Computed values

TaWMn4 (space group P-3m1) by DFT-r2SCAN -> ⟨V_Bader⟩(Ta) 15.7 Å3, ⟨V_Bader⟩(W) 17.9 Å3, ⟨V_Bader⟩(Mn) 12.3 Å3
Cs₂Rb₃CuSb₂ (space group R3̄m) by r2SCAN+rVV10 -> ⟨V_Bader⟩(Cs) 39.8 Å3, ⟨V_Bader⟩(Rb) 31.7 Å3, ⟨V_Bader⟩(Cu) 24.6 Å3, ⟨V_Bader⟩(Sb) 61.3 Å3
Rb₂LuScS₄ (space group P3̄m1) by r2SCAN+rVV10 -> ⟨V_Bader⟩(Rb) 26.1 Å3, ⟨V_Bader⟩(Lu) 13.7 Å3, ⟨V_Bader⟩(Sc) 10.5 Å3, ⟨V_Bader⟩(S) 30.5 Å3
Ra2FeTaO6 (space group Fm-3m) by r2SCAN+U -> ⟨V_Bader⟩(Ra) 23.1 Å3, ⟨V_Bader⟩(Fe) 8.1 Å3, ⟨V_Bader⟩(Ta) 9.0 Å3, ⟨V_Bader⟩(O) 12.6 Å3